## tetragonal Lu5In3O [I4/mcm]
r2SCAN meta-GGA results
mean Bader charge (Lu): 1.52 e
mean Bader charge (In): -2.03 e
mean Bader charge (O): -1.49 e